Computed values

| Crystal | Symmetry | Case | Functional | Computed gap between filled and empty levels [eV] | Net spin moment of the cell [μB] | Largest spin moment on one atom [μB] |
|---|---|---|---|---|---|---|
| powellite (CaMoO4) | - | K_Mo center, 1 in 8 | DD-RSH-CAM | 0.000 | 3 | 0.586 |
| Sr3Bi2 | R-3 | Te substituting for Bi, 8.33% Te | DFT-HSE06 | 0.051 | 0.992 | 0.043 |